Computed values

With DFT-HSE06, we obtain for Zn$_2$ScGe (space group P4/mmm, #123) a volume per atom of 16.7 Å³/atom. Calculations on Mg2C3 (space group C2/m) (+1.2% uniaxial strain along [001]) with DFT-r2SCAN yield a strain energy E$_s$ of 0.384 meV per atom and a longitudinal stress in uniaxial tension (+) or compression (−) of 0.935 GPa. Calculations on CrB-type yttrium monosilicide (space group Cmcm, #63) with DFT-HSE06 yield a volume per atom of 21.5 Å³/atom. Calculations on Au2Al (space group C2/m) with DFT-PBEsol yield a softest optical mode frequency at q = 0 (negative if unstable) of 56.50 cm-1. With DFT-PBEsol, we obtain for Al$_3$In$_2$P$_3$As$_2$ (space group R3m, #160) a volume per atom of 23.3 Å³/atom. With DFT-HSE06, we obtain for Nb4Mo3Pt (space group Pmmm) (+1.5% biaxial strain in the (001) plane) a calculated band gap E$_g$ of 0.00 eV. With PET-OMAD-S (machine-learned potential), we obtain for lithium aluminum diselenide (space group I4/mcm, #140) a formation energy per atom of -0.95 eV/atom. Calculations on GaBiO$_2$S (space group P4mm, #99) with rVV10 yield a hole effective mass m$_h$* harmonically averaged over directions of 0.801 mₑ, a G$_{Hill}$ of 39.20 GPa, an aggregate Young's modulus Y (VRH) of 103.4 GPa, a c$_{11}$ of 158.4 GPa and a c$_{12}$ of 106.7 GPa. Calculations on LaAuZn2Sn (space group Imm2) with rSCAN yield a calculated band gap E$_g$ of 0.00 eV. Calculations on Sr5MgO6 (space group C2/m) (+3% biaxial strain in the (100) plane, other dimensions held) with DFT-r2SCAN yield a softest optical mode frequency at q = 0 (negative if unstable) of -144.2 cm-1, an average high-frequency dielectric constant of 3.527 and a zero-frequency electronic refractive index (directional average) of 1.878. With TPSS, we obtain for TaWMo₂P₄ (space group Amm2) (remark: doubtful: it includes the strain energy of another functional's geometry) a formation energy per atom of -0.65 eV/atom. With TM, we obtain for VAg$_3$Te$_4$ (space group P$\bar{4}$3m, #215) a calculated band gap E$_g$ of 0.59 eV.